DFT results

Calculations on the reaction [C4H9S]* + MoCl5 → Cl* + [C4H9S]MoCl4 at a full inhibitor layer of butanethiol (bound by BuSH → C4H9S* + H*; 5.1 per nm²) on bare (001) face of TiSi₂ in the C54 structure (Strukturbericht notation) (1.57 nm² cell, gas at 10 Pa) with transition-state theory on rev-vdW-DF2//r2SCAN+rVV10 (remark: not checked against measurements; each molecule is taken to wait as the bound ion; other bonds change too; the slab has a lower form; with estimated vibrations) yield a k_B T² d ln k_des/dT for the gaseous product at 400 °C of 1.32 eV and a lg(k_des/s⁻¹) for gaseous product desorption, T = 400 °C of 11.3.
With optB88-vdW//rev-vdW-DF2, we obtain for an adlayer of SiF on Ni/Si-terminated NiSi(111) (1.16 nm² cell) (remark: not checked against measurements; at best metastable in rev-vdW-DF2; lies above a mixture of thinner and denser layers in rev-vdW-DF2) an average formation energy ΔE_form per adsorbed species at 12.1 adsorbates/nm², with gaseous HF, SiH₄ and H₂ as references of -1.19 eV.
With LDA on r2SCAN+rVV10 geometries, we obtain for a free-standing (111) film of 2 cation layers cut from polar orthorhombic (Pca21) Hf0.5Zr0.5O2 (polar axis c, Hf and Zr in alternate planes, with 4 H2O taken up on each face per 45 Å² cell) (remark: not checked against measurements) a total energy of the corresponding bulk phase relative to the bulk m-phase (P21/c) of 43.3 meV per cation.
With DFT (r2SCAN), we obtain for an O atom (bonded to 1 In and 2 Ga; 2.53 Å from the defect) at an O vacancy (charge 0; the missing O was bonded to 3 Ga; nearest metals Ga at 1.4 Å, Ga at 1.5 Å, Ga at 2.3 Å, Ga at 2.7 Å and Ga at 3.4 Å) in In-Ga-O in the amorphous phase (In:Ga at. ratio 1:5) (remark: not checked against measurements; a learned potential made the glass; includes a lasting rearrangement of the glass; with the core hole its sign may differ) an initial-state O 1s core-level shift (CLS) from the mean O binding energy in the defect-free film of -0.57 eV and a defect-induced initial-state shift in the O 1s binding energy of the same atom of 0.29 eV.
With optB88-vdW//r2SCAN+rVV10, we obtain for the reaction HfCp(NMe2)3 → C11H22HfN3* + H* (by C-H scission; HfCp(NMe2)3 = (cyclopentadienyl)tris(dimethylamido)hafnium) at a full inhibitor layer of thiophene (bound by thiophene → C4H4S*; 2.5 per nm²) on clean Ru(0001) (1.57 nm² cell) (remark: not checked against measurements) an E_TS relative to the separated reactants of -0.22 eV, a ΔE‡ (from the adsorbed state) of 0.89 eV, an E_TS(inhibited) − E_TS(uninhibited), each at its best site of 1.95 eV and an energy change of reaction from isolated reactants to adsorbed products of -0.28 eV.
With LAK ΔSCF on r2SCAN geometries, we obtain for an O atom (neighbours Ga at 1.87 Å (which has 4 O), Zn at 1.96 Å (4 O), Zn at 2.02 Å (4 O), Zn at 2.07 Å (4 O)) in low-density non-crystalline InGaZnO₄ (mass density 5.53 g/cm³) (defect-free, quenched sample 7) (remark: not checked against measurements; a learned potential made the glass) a XPS chemical shift ΔE_b of the O 1s level relative to its mean in the defect-free film of 0.65 eV.
With hybrid DFT (HSE06), we obtain for polar orthorhombic (Pca21) HfO2 with V on 3.12% of the cation sites and N on 1.56% of the anion sites (stress-free, one quasi-random Hf31VO63N cell) (remark: not checked against measurements) a theoretical E_g (counting any defect levels) of 3.94 eV.
Calculations on the rubidium copper sulfide RbCu₄S₃ (No. 123) (r2SCAN structure) with HSE06 + Boltzmann transport with a constant relaxation time (remark: the same calculation in r2SCAN missed its lab check on Hall coefficients for a constant mean free path; so anisotropic that a polycrystal's value can lie far from the mean) yield an ordinary low-field Hall coefficient R_H for B ∥ a at 295 K (negative for electrons) of 7.28 ×10⁻¹⁰ m³/C, an ordinary part of the weak-field Hall coefficient at 295 K for H//c (R_H < 0 if electron-like) of 4.83 ×10⁻¹⁰ m³/C and a direction-averaged ordinary low-field Hall coefficient R_H at 295 K (negative for electrons) of 6.46 ×10⁻¹⁰ m³/C.
Calculations on the reaction N-H* + Hf(NMe2)4 → N-Hf(NMe2)3* + HNMe2 (Hf(NMe2)4 = tetrakis(dimethylamido)hafnium) at a full inhibitor layer of butanoic acid (bound by nPrCOOH + NH2* → C4H7O2* + NH3; 4.3 per nm²), less one molecule per cell, on a-Si₃N₄ slab terminated by NH₂ (4.3 nm⁻²) and NH (4.3 nm⁻²) (1.16 nm² cell, gas at 10 Pa) with transition-state theory on r2SCAN+rVV10 (remark: not checked against measurements; an unconfirmed saddle; its edge-sharing tetrahedra may be unusually reactive; one patch of a glass that a learned potential made; the slab has a lower form; with estimated vibrations) yield an Arrhenius activation energy of the reaction from the adsorbed state at 250 °C of 1.85 eV, a log10 A (s⁻¹), reaction from the adsorbed state, 250 °C of 8.6, a log10 k_fwd (k_fwd in s⁻¹, adsorbed reactant) at 250 °C of -9.2 and a log10 of the reactive uptake coefficient at 250 °C of -21.9.
With rev-vdW-DF2, we obtain for an adlayer of TiCp on Al-terminated Al3Ti(110) (1.4 nm² cell) an eΦ at an adsorbate coverage of 0.7 per nm² of 4.09 eV, a mean net charge per adsorbate from Bader analysis, coverage 0.7 per nm² of 0.56 e, an eΦ at an adsorbate coverage of 2.1 per nm² of 3.91 eV, a mean net charge per adsorbate from Bader analysis, coverage 2.1 per nm² of 0.42 e, an eΦ at an adsorbate coverage of 2.9 per nm² of 3.87 eV and a mean net charge per adsorbate from Bader analysis, coverage 2.9 per nm² of 0.38 e.
Calculations on the dissociative (e,2e) reaction of gas-phase IrOCl₂ leading to neutral IrOCl and the Cl⁺ ion with CCSD(T)//ωB97X-D3(BJ) (remark: not checked against measurements; some of this molecule's thresholds have a large triples correction; spin-contaminated) yield a 0 K thermochemical threshold energy of 15.66 eV.
With ωB97M-V//ωB97X-D3(BJ), we obtain for the gas-phase dissociative ionization e⁻ + SnCl(OMe) → Sn(OMe) + Cl⁺ + 2 e⁻ (remark: not checked against measurements) a 0 K thermochemical threshold energy of 17.17 eV.
With rev-vdW-DF2, we obtain for HBr adsorbate on the clean (111) surface of nickel (coverage 1.20 per nm², intact) (remark: the same calculation in r2SCAN+rVV10 missed its lab check; at best metastable, as a reacted form is lower in r2SCAN+rVV10) an electronic adsorption energy ΔE_ads, exothermic negative of -0.33 eV.
With r2SCAN+rVV10, we obtain for polar orthorhombic (Pca21) Hf0.5Zr0.5O2 with Mg on 3.12% of the cation sites and compensating vacancies on 1.56% of the O sites ((111) film at -3% biaxial strain, one quasi-random Zr16Hf15MgO63 cell, uniform polarization reversal through the tetragonal structure) (remark: not checked against measurements; the tetragonal structure is no minimum here, so the path may pass by others) a ferroelectric switching energy barrier of 31.0 meV per formula unit, an energy difference between the reversed and initial states at fixed dopant positions of 15.1 meV per formula unit, a half the switched polarization along c of 53.0 μC cm⁻² and an out-of-plane P_s of 32.0 μC cm⁻².
Calculations on the reaction O-H* + MoOCl4 → O-MoOCl3* + HCl on disordered RuO₂ layer on Ru(0001), with 3.8 OH per nm² (a model of ruthenium's native oxide) (1.57 nm² cell) with r2SCAN+rVV10 (remark: this method missed its lab check on barriers; includes a rearrangement of the surface; its electronic state is in doubt; one patch of a glass that a learned potential made; other bonds change too) yield a ΔE‡ (from the adsorbed state) of 0.86 eV.
With DFT (r2SCAN), we obtain for an O atom (bonded to 1 In, 1 Ga and 2 Zn; 2.87 Å from the defect) at an O vacancy (charge +2; the missing O was bonded to 2 In, 1 Ga and 1 Zn; nearest metals Zn at 1.9 Å, Ga at 2.0 Å, In at 2.4 Å, In at 2.6 Å and Ga at 3.3 Å) in amorphous In-Ga-Zn-O (In:Ga:Zn = 2:1:2) (remark: such values missed their lab check; a learned potential made the glass) a ¹⁷O NMR quadrupolar coupling parameter C_Q of -3.26 MHz and an EFG tensor asymmetry of 0.62.